Simulation summary

gas-phase reaction TeMeBr → TeMe + Br; PBE0-D3(BJ); Te-L bond length in the reactant (L = leaving ligand, bound through Br) 2.489 Å; cumulative Wiberg-Mayer bond order of the leaving ligand to the remaining fragment 0.93; relaxed force constant (1/compliance constant) of the scissile bond 200 N/m; sum of Bader atomic charges over the leaving ligand in the reactant -0.38 e; electronic dissociation energy with fragments kept at their geometries in the reactant 257 kJ mol⁻¹